According to r2SCAN ΔSCF, an In atom (with a share of the trapped electrons; neighbours O at 2.16, 2.18, 2.22 and 2.26 Å; nearest metal In at 2.80 Å; 3.87 Å from the defect) at interstitial H (charge -1; as a hydroxyl; nearest metals In at 2.6 Å, In at 2.7 Å, Zn at 2.8 Å, Ga at 2.8 Å and Zn at 3.2 Å) in amorphous In-Ga-Zn oxide (In:Ga:Zn = 2:1:1) (remark: not checked against measurements; a learned potential made the glass; it may ionize in a larger cell; metals trap two of the electrons, and in HSE06 such forms are almost never as stable as charge +1; without the cell's charged background, about 0.2 eV higher per unit of positive charge) has an In 3d chemical shift in binding energy, referenced to the average of all In sites in the defect-free film of -0.71 eV.
At the r2SCAN+rVV10 level, an inhibitor layer of 3-hexyne (bound by hexyne + H* → C6H11*) on hydroxylated m-ZrO2(-111) with 4.5 bridging OH/nm² (1.33 nm² cell) (remark: this method missed its lab check on layers' densities and losses; sensitive to the site; this layer may not form) shows a saturated surface coverage, with filling stopped when sites run out or the energy gain per further molecule is more than 0.5 eV below that of the first of 3.0 molecules per nm².
According to r²SCAN, an O atom (bonded to 2 In, 1 Ga and 1 Zn; 2.97 Å from the defect) at an O vacancy (charge 0; the missing O was bonded to 1 In, 1 Ga and 2 Zn; nearest metals In at 1.5 Å, Zn at 2.2 Å, Zn at 2.3 Å, Ga at 2.7 Å and Zn at 3.5 Å) in amorphous multicomponent oxide with In, Ga and Zn cations in a mole ratio of 1:1:2 (remark: not checked against measurements; a learned potential made the glass; with the core hole its sign may differ) has an initial-state O 1s core-level binding energy shift relative to the O average in the defect-free film of 0.33 eV and an initial-state ΔBE(O 1s) vs. the same atom without the defect of 0.04 eV.
According to HSE, near-interface trivalent silicon (two Si back bonds, one O back bond), HfSiO4 on Si(001) (0.6 Å into the Si from interface 2, the lower (001) face of Si against HfSiO4, total charge 0, reaction: Si• + HF → Si-F + H) (remark: one path at one site in one model; the released atom ends up bonded, not free; an end point may not be fully relaxed; more than one step, with one saddle converged; the path dips below its start; not checked against measurements) has a ΔE‡ (forward) of 1.18 eV.
At the r2SCAN on r2SCAN+rVV10 geometries level, one N2 molecule in porous organosilicate glass (SiCOH) with two methyl groups to three Si (modelled as Si27C18O45H54) (at one cell's bottleneck, centred 2.56 Å from the nearest atom of the undisturbed glass, closest contact N to H 2.81 Å) (remark: not checked against measurements; the glass is a bond-switching model; a lower path may be missing; the top is approximate, as no saddle converged) shows a permeation activation energy EP (maximum along the most favorable pathway through the glass, measured from the free gas) of 0.00 eV and a diffusion barrier (highest point on the lowest-barrier path through the glass, relative to the lowest-energy site) of 0.09 eV.
According to LC-ωPBE-D3(BJ)/SMD//B3LYP-D4, Si-N bond scission by aqueous HF in Si(NH2)2(OH)-N(SiH3)2 (a model cluster for Si3N4) (3 further explicit waters, etchant at 1 mol/L, associative path) (remark: this method missed its lab check; the change with temperature is unreliable; probably overstates the barrier, as another protonated group would leave first; another path, with a much lower barrier, may be taken instead; ωB97M-V's Si-N barriers are far below those from measured etch rates) has a log10 of the reaction rate per bond in 1/s from the Eyring equation at 80 °C with 1 M etchant of 2.2.
At the r2SCAN+rVV10 level, 2,2,6,6-tetramethyl-3,5-heptanedione (enol) adsorbed on amorphous Al2O3 with 7.2 OH per nm² (coverage 0.45 per nm², intact) (remark: one small patch, and a learned potential made the glass; the surface is metastable, as it has a lower form) shows a net charge of the adsorbed species by Bader partitioning of -0.02 e and a vacuum level shift ΔE_vac due to adsorption of -0.59 eV.
According to RPBE at r2SCAN's lattice, the Mg-C pair (Mg_Si–C_i) in 4H-carborundum in P6_3mc, no. 186 (4H polytype, charge -2, Cs symmetry, local vibrational mode: the 3rd highest of 3, in a phonon gap) (remark: its lab check passed, but had no case like this) has a harmonic vibrational frequency of 654 1/cm.